DFT results

| compound | case | theory | remark | Si-C separation at the saddle point (bond formed in the reaction) [Å] | Si-O separation at the saddle point (bond broken in the reaction) [Å] | lower bound on ν‡, the imaginary frequency at the saddle point [cm⁻¹] |
|---|---|---|---|---|---|---|
| amorphous SiO2 (4.1 F nm⁻²) | etch step (*O)2SiF2 + CF3(g) → (*O)SiF2(CF3) + *O• (CF3• breaking the Si-O back bond, from the Si side; once the site has reacted with 1 HF), starting geometry around one Si atom: Si-F bonds of 1.56 and 1.57 Å, Si-O bonds of 1.60 and 1.60 Å, in a cell of 1.45 nm² | r²SCAN+rVV10 | one patch of a glass that a learned potential made; one site of one small amorphous model; the surface is metastable, as it has a lower form | 1.94 | 2.01 | 279 |